Calculated properties

[r2SCAN with spin-orbit coupling] Pb₂Pt₃Se₂ (Cmcm): inversion energy by r2SCAN (negative if inverted) = -0.11 eV